{"formula": "RuCoAl₂ intermetallic", "sg": "Cmmm", "xc": "AM05", "density of states within about 0.4 eV of the Fermi energy [states/eV per atom]": 0.631}
{"formula": "Ag₂CdSiSeTe₃", "sg": "Cm", "case": "(010) face, 17.5 Å thick", "xc": "r²SCAN+D3(BJ)", "valence band maximum below the vacuum level [eV]": 5.40}
{"formula": "manganese germanide Mn₃Ge", "sg": "P6₃/mmc", "case": "(0001) face, 4.1 Å thick", "xc": "GGA-PBEsol", "density of states within about 0.2 eV of the Fermi energy [states/eV per atom]": 1.015, "spin polarization around the Fermi energy [%]": 31.61, "maximum spin magnetic moment on a single atom [μB]": 0.911}
{"formula": "ScPt₄Al₃ intermetallic", "sg": "R-3m", "case": "(11-20) face, 4.3 Å thick", "xc": "MACE-MPA-0 (machine-learned potential)", "surface energy γ [J/m2]": 1.26}
{"formula": "Co3B", "sg": "Pnma", "case": "(100) surface, 10.2 Å film", "xc": "HSE", "density of states within about 0.2 eV of the Fermi energy [states/eV per atom]": 0.189, "spin polarization around the Fermi energy [%]": 14.75, "maximum spin magnetic moment on a single atom [μB]": 2.125}
{"formula": "magnesium silver indium selenide Mg₂AgInSe₄", "sg": "Cm", "case": "(010) face, 6.4 Å thick", "xc": "HSE", "valence band maximum below the vacuum level [eV]": 5.82}
{"formula": "Zr₃Fe₂Ir intermetallic", "sg": "P4/mmm", "case": "(110) face, 9.0 Å thick", "xc": "r²SCAN", "density of states within about 0.2 eV of the Fermi energy [states/eV per atom]": 0.807, "spin polarization around the Fermi energy [%]": -42.36, "maximum spin magnetic moment on a single atom [μB]": 2.525}
{"formula": "2H-NbSe₂", "case": "iodine at the selenium position (I_Se), 1/16 substitution", "xc": "revTPSS", "remark": "doubtful: the cells may differ in a second way, such as a distortion that only some of them made, so their differences needn't come from the stated change", "density of states within about 0.4 eV of the Fermi energy [states/eV per atom]": 0.600}
{"formula": "ruthenium gallium fluoride RuGaF₆", "sg": "R-3", "xc": "rev-vdW-DF2+U", "maximum spin magnetic moment on a single atom [μB]": 0.853}
{"formula": "CrIr3", "sg": "Pm-3m", "case": "Nb substituting for Ir, 4.17% Nb", "xc": "r²SCAN", "density of states within about 0.4 eV of the Fermi energy [states/eV per atom]": 0.721, "spin polarization around the Fermi energy [%]": 29.04, "cell spin magnetic moment [μB]": 12.71, "maximum spin magnetic moment on a single atom [μB]": 2.503}
{"formula": "Cu₃In₂ intermetallic", "sg": "P-3m1", "xc": "GGA-PBEsol", "min. optical phonon freq. at Γ (imag. as negative) [1/cm]": 82.32}
{"formula": "Zr₅RuFe₄ intermetallic", "sg": "P4/mmm", "xc": "MACE-MPA-0 (machine-learned potential)", "min. optical phonon freq. at Γ (imag. as negative) [1/cm]": 41.80}
{"formula": "strontium beryllium nitride SrBe₂N₂", "sg": "I4/mcm", "case": "(100) face, 5.6 Å thick", "xc": "TASK", "valence band maximum below the vacuum level [eV]": 4.08}
{"formula": "LaYCu₂O₂Te₂", "sg": "P4mm", "case": "antimony at the tellurium position (Sb_Te) (site 2 of 2), 1/8 substitution", "xc": "r²SCAN", "unit cell dimension a [Å]": 4.073, "lattice parameter c [Å]": 9.446, "average distance from the impurity site to the 4 nearest atoms [Å]": 2.568, "atomic volume change ΔΩ/Ω0 [%]": 0.156}
{"formula": "Pt₉CuIn₂ intermetallic", "sg": "P4/mmm", "case": "neutral platinum vacancy (V_Pt) (site 4 of 4), 24-atom host supercell, chemical potentials taken from the elemental phases", "xc": "GGA-PBEsol", "E_f [eV]": 1.11}
{"formula": "SbPS₄", "sg": "C222₁", "xc": "DFT-LDA", "electron effective mass m* [m_e]": 0.57}
{"formula": "ordered Mg₀.₅Zn₀.₅Rh₂Ga", "sg": "P4/mmm", "case": "cobalt at the zinc position (Co_Zn), 1/4 substitution", "xc": "r²SCAN", "unit cell dimension a [Å]": 4.252, "lattice parameter c [Å]": 6.008, "average distance from the impurity site to the 8 nearest atoms [Å]": 2.574, "atomic volume change ΔΩ/Ω0 [%]": -0.121}
{"formula": "LaRh₂SbAs", "sg": "P4/nmm", "case": "(100) face, 4.4 Å thick", "xc": "vdW-DF-C09", "E_vac − EF [eV]": 3.75}
{"formula": "yttrium palladium silicide YPd₂Si", "sg": "P6₃/mmc", "xc": "GGA-PBEsol", "C33 [GPa]": 175.5, "C44 [GPa]": 53.86, "νH": 0.325, "longitudinal wave speed cL in a polycrystal [km s⁻¹]": 5.079, "polycrystalline transverse sound velocity [km s⁻¹]": 2.586, "Debye temperature from elastic constants [K]": 331.9}
{"formula": "Fe₄PdNi₅ intermetallic", "sg": "Pmmm", "case": "(110) face, 6.1 Å thick", "xc": "GGA-PBEsol", "average nearest-neighbour interatomic distance [Å]": 2.443, "film thickness measured between the outermost atomic centers [Å]": 4.316, "minimum atomic pair distance r_min [Å]": 2.419}
{"formula": "Ca₂NCl", "sg": "P6₃/mmc", "case": "(11-20) face, 9.0 Å thick", "xc": "r²SCAN", "calculated band-gap energy [eV]": 1.61}
{"formula": "CsAu2P", "sg": "Cmcm", "case": "(110) surface, 8.7 Å film", "xc": "r²SCAN", "electron affinity (EA) [eV]": 2.70}
{"formula": "Lu2BiO2", "sg": "I4/mmm", "case": "(101) surface, 7.2 Å film", "xc": "GGA-PBEsol", "remark": "doubtful", "E_vac − EF [eV]": 2.90}
{"formula": "beryllium copper bromide BeCu₂Br₄", "sg": "I-42m", "case": "(100) face, 11.2 Å thick", "xc": "GGA-PBEsol", "electron affinity (EA) [eV]": 3.41}